r2SCAN run on WMoSi4 (C2/m) (remark: metallic, and in good metals electrons carry most of the heat) finished: bulk over shear modulus = 1.12, longitudinal sound speed = 7.82 km/s, transverse sound speed = 4.99 km/s, mean sound speed = 5.49 km/s, Debye temperature = 688 K, minimum lattice thermal conductivity = 1.8 W/(m K)
r²SCAN+rVV10 run on C12H6N2O2S2 (P21/c, No. 14) finished: energy of formation = -0.09 eV per atom